o-HfO<sub>2</sub> [Pca2<sub>1</sub>], defect pair of a scandium substitutional on hafnium and a lanthanum substitutional on hafnium / HSE06 hybrid DFT (remark: the host may rearrange around La_Hf–Sc_Hf(+1); the host may rearrange around La_Hf(+1)) / binding energy (La<sub>Hf</sub><sup>+</sup> + Sc<sub>Hf</sub><sup>0</sup> → (La<sub>Hf</sub>–Sc<sub>Hf</sub>)<sup>+</sup>, > 0 is attractive): 1.00 eV
monoclinic ZrO<sub>2</sub>, defect pair of a niobium substitutional on zirconium and a fluorine substitutional on oxygen / r2SCAN meta-GGA / binding energy (F<sub>O</sub><sup>+</sup> + Nb<sub>Zr</sub><sup>+</sup> → (F<sub>O</sub>–Nb<sub>Zr</sub>)<sup>2+</sup>, > 0 is attractive): -0.29 eV / binding energy (F<sub>O</sub><sup>+</sup> + Nb<sub>Zr</sub><sup>0</sup> → (F<sub>O</sub>–Nb<sub>Zr</sub>)<sup>+</sup>, > 0 is attractive): 0.00 eV / binding energy (F<sub>O</sub><sup>+</sup> + Nb<sub>Zr</sub><sup>-</sup> → (F<sub>O</sub>–Nb<sub>Zr</sub>)<sup>0</sup>, > 0 is attractive): 0.33 eV